Simulation summary

alpha-PbO2-type germanium dioxide, Ga_Ge / DFT-HSE06 (remark: further charges may be stable) / (0/-1) defect level above the top of the valence band 0.78 eV / (0/-1) defect level below the bottom of the conduction band 3.20 eV